formula	symmetry	system	theory	remark	result
CaK2Cl4	I4/mmm	-	PET-MAD-S 1.6+D3(BJ) (machine-learned potential)	without LO-TO splitting	top optical phonon 331 cm-1
Pt4ZrHfLi2La2	C222	-	r²SCAN	-	energy of formation -0.9 eV/atom
SnTe2	P6_3mc	-1.5% uniaxial strain along [0001]	DFT-LDA	-	calculated band gap 0.0 eV
Cu3TaTi3	R3m	-	SevenNet-0 (machine-learned potential)	-	shear modulus (Hill average) 12.76 GPa; Young's modulus (Hill average) 37.02 GPa; elastic constant C11 135.7 GPa; elastic constant C12 110.0 GPa; elastic constant C13 112.3 GPa; elastic constant C33 192.3 GPa